Computed values

Crystal & Space group & Theory & Remark & Result \\
\hline
Ti6PtTe2 & P-62m & PET-OMat-S (machine-learned potential) & - & C$_{44}$ 52.09 GPa; isotropic Poisson ratio (VRH) 0.329; speed of sound (longitudinal, polycrystalline) 4.914 km/s; transverse sound velocity v$_t$ of the polycrystalline aggregate 2.480 km/s; θ$_D$ from the mean sound velocity 314.1 K \\
CdGa$_4$As$_4$Te & R3m & PET-OMat-S+D3(BJ) (machine-learned potential) & - & C$_{44}$ 21.64 GPa; isotropic Poisson ratio (VRH) 0.291; speed of sound (longitudinal, polycrystalline) 4.190 km/s; transverse sound velocity v$_t$ of the polycrystalline aggregate 2.275 km/s; θ$_D$ from the mean sound velocity 258.6 K \\
Ti5Ni3 & P4/mmm & PET-OMat-S (machine-learned potential) & - & C$_{44}$ 68.13 GPa; isotropic Poisson ratio (VRH) 0.348; speed of sound (longitudinal, polycrystalline) 5.742 km/s; transverse sound velocity v$_t$ of the polycrystalline aggregate 2.769 km/s; θ$_D$ from the mean sound velocity 380.8 K \\
In2Mg & I4/mcm & SevenNet-l3i5 (machine-learned potential) & - & C$_{44}$ 8.38 GPa; isotropic Poisson ratio (VRH) 0.396; speed of sound (longitudinal, polycrystalline) 2.759 km/s; transverse sound velocity v$_t$ of the polycrystalline aggregate 1.144 km/s; θ$_D$ from the mean sound velocity 130.8 K \\
MgHg$_3$SeTe$_3$ & R3m & PBEsol & - & C$_{44}$ 10.70 GPa; isotropic Poisson ratio (VRH) 0.351; speed of sound (longitudinal, polycrystalline) 2.857 km/s; transverse sound velocity v$_t$ of the polycrystalline aggregate 1.368 km/s; θ$_D$ from the mean sound velocity 143.4 K \\
Ca$_2$CoO$_3$ & P$\bar{3}$m1 & rigid-ion Morse (force field) & - & C$_{44}$ 80.73 GPa; isotropic Poisson ratio (VRH) 0.300; speed of sound (longitudinal, polycrystalline) 6.976 km/s; transverse sound velocity v$_t$ of the polycrystalline aggregate 3.728 km/s; θ$_D$ from the mean sound velocity 537.5 K \\
Mg$_2$CoAl$_3$ & P6$_3$/mmc & EAM (force field) & - & C$_{44}$ 30.58 GPa; isotropic Poisson ratio (VRH) 0.351; speed of sound (longitudinal, polycrystalline) 6.453 km/s; transverse sound velocity v$_t$ of the polycrystalline aggregate 3.090 km/s; θ$_D$ from the mean sound velocity 399.3 K \\
V$_3$Au$_2$ & I4/mmm & PET-OMat-S (machine-learned potential) & - & C$_{44}$ 41.36 GPa; isotropic Poisson ratio (VRH) 0.380; speed of sound (longitudinal, polycrystalline) 4.260 km/s; transverse sound velocity v$_t$ of the polycrystalline aggregate 1.878 km/s; θ$_D$ from the mean sound velocity 254.8 K \\
ZrTi$_2$S$_2$Se$_4$ & P3m1 & HSE06+D3(BJ) & - & C$_{44}$ 22.35 GPa; isotropic Poisson ratio (VRH) 0.196 \\
MnCo5As & P4/mmm & r2SCAN & doubtful: it relaxed to a cell whose proportions differ from the given one's by over 8% & C$_{44}$ 72.94 GPa; highest spin magnetic moment among all atomic sites 3.534 Bohr magnetons \\
ZrTi$_2$Ag & P4/mmm & PET-OMAD-S (machine-learned potential) & - & C$_{44}$ 61.56 GPa; isotropic Poisson ratio (VRH) 0.356; speed of sound (longitudinal, polycrystalline) 4.562 km/s; transverse sound velocity v$_t$ of the polycrystalline aggregate 2.154 km/s; θ$_D$ from the mean sound velocity 275.3 K \\
BaPdSi$_2$ & R$\bar{3}$m & PET-OMAD-S (machine-learned potential) & - & C$_{44}$ 45.64 GPa; isotropic Poisson ratio (VRH) 0.291; speed of sound (longitudinal, polycrystalline) 4.460 km/s; transverse sound velocity v$_t$ of the polycrystalline aggregate 2.421 km/s; θ$_D$ from the mean sound velocity 288.0 K \\